Calculated properties

Formula  Symmetry  Method  Remark  Result
CaNbO4  P-1  HSE06 hybrid DFT  -  calculated smallest direct gap 4.79 eV; calculated SOC-corrected band gap 4.74 eV; theoretical density 3.86 g/cm³; energy above the convex hull of competing phases 54 meV atom⁻¹
Ca2CoIn8  P4/mmm  r2SCAN meta-GGA  -  total magnetic moment per atom 0.00 Bohr magnetons per atom
Ga2Si2O7  C2/m  HSE06 hybrid DFT  -  heat of formation -2.42 eV/atom
W2SiB2  Cmmm  r2SCAN meta-GGA  -  total magnetic moment per atom 0.00 Bohr magnetons per atom
MgVO3  Cmcm  r2SCAN+U  without scattering by spins  κL along a at room temperature (BTE, r2SCAN+U) 14.09 W/(m·K); lattice thermal conductivity along the b axis at room temperature (BTE, r2SCAN+U) 10.57 W/(m·K); r²SCAN+U Boltzmann transport lattice thermal conductivity κ_lat along [001] at room temperature 14.16 W/(m·K); lattice thermal conductivity along the most conductive direction at room temperature (BTE, r2SCAN+U) 14.16 W/(m·K); orientation-averaged κph at room temperature with all elements monoisotopic (Boltzmann transport, r2SCAN with a Hubbard U correction) 13.02 W/(m·K)
Cu2SnTeSe2  Cmc21  r2SCAN+rVV10  -  cell volume per atom 24.6 A^3/atom
La4IrHg  F-43m  r2SCAN meta-GGA  -  cell volume per atom 30.1 A^3/atom
Y2Pd5Au5  C2/m  r2SCAN meta-GGA  -  B0 139 GPa